Simulation summary

FeGeSi in Cmce, (110) surface, no spin by r2SCAN meta-GGA → surface energy 1.4 J/m2
MgPtO3 in C2/m, (111) surface by r2SCAN meta-GGA → surface energy 1.4 J/m2